Calculated properties

At the r²SCAN shifted to the HSE06 gap level, Na2Cr3NbSe8 [P2/m] shows a n(0) of 3.58, an ε∞ of 12.8, an index of refraction n for 589 nm light of 2.97, a Δn (long-wavelength limit) of 1.425, a Δn at 589 nm of 0.219 and an absorption threshold for vertical transitions at α = 1 μm⁻¹ of 0.65 eV.
At the r²SCAN+U shifted to the HSE06 gap level, BaSrCoO4 [P21/m] shows a n(0) of 1.96, an ε∞ of 3.83, an index of refraction n for 589 nm light of 2.04, a Δn (long-wavelength limit) of 0.062, a Δn at 589 nm of 0.070 and an Abbe number of 14.